Computed values

[r2SCAN+D3(BJ)] beta-InSe [P63/mmc], Te substituting for Se, 1 in 16: energy of substitution = 0.53 eV
[optPBE-vdW] orthorhombic CdZn6O7 [No. 44], Cu_{Zn} defect (site 3 of 3), site fraction 1/12 (remark: doubtful: it includes the strain energy of another functional's geometry): energy of substitution = 2.44 eV
[AM05] orthorhombic Zr3GeN [No. 63], Mo_{Zr} defect (14-fold site), site fraction 1/18 (remark: doubtful: it includes the strain energy of another functional's geometry): energy of substitution = 1.70 eV
[HSE06] cubic La3Se4 [No. 220], I_{Se} defect, site fraction 1/16: energy of substitution = 2.00 eV
[WC] SrFe2In3 [Cmcm], Cu substituting for Fe, 1 in 8 (remark: not the ground state; doubtful: it includes the strain energy of another functional's geometry): energy of substitution = -0.60 eV
[r2SCAN] half-Heusler ZrNiGe [No. 216], B_{Ge} defect, site fraction 1/8: energy of substitution = 3.04 eV
[PBEsol] rhombohedral magnesium hexafluorotitanate [No. 148], Ga_{Ti} defect, site fraction 1/4: energy of substitution = 7.70 eV
[r2SCAN] Pt9CuSn2 [P4/mmm], Ir substituting for Pt (site 4 of 4), 1 in 18: energy of substitution = 0.67 eV